Calculated properties

formula  case  method  remark  binding energy of the Mo 3d5/2 photoemission line (zero at the Fermi level, calibrated using one measured line) [eV]  Mo 3d5/2 binding energy shift relative to the substrate peak [eV]  ΔBE_initial(Mo 3d5/2) vs. substrate peak [eV]  screening component of the substrate-referenced molybdenum 3d5/2 binding-energy shift [eV]
adsorbate-free Mo (110) facet  surface Mo atom (bonded to 10 Mo, and to N of the adsorbate; 0.1 Å above the adsorbate-free surface's top heavy atom) beside intact adsorbed SiH3(NEt2), surface coverage 0.89 nm⁻²  r2SCAN ΔSCF on r2SCAN+rVV10 geometries  its lab check passed, but had no case like this; at best metastable, as a reacted form is lower  227.84  -0.06  0.09  -0.15